First-principles data

Within r2SCAN on HSE06 geometries, Zn(Hf) in hafnon (hafnium silicate) (charge -1, spin 1/2, about Cs symmetry, nucleus: O with 1 Si at 1.67 Å and 1 Hf at 2.16 Å, with the most spin) (remark: this charge is never the stable one) is found to have a ¹⁷O quadrupolar coupling constant C_Q of -10.2 MHz and a Voronoi atomic spin population ρ of 0.617 electrons.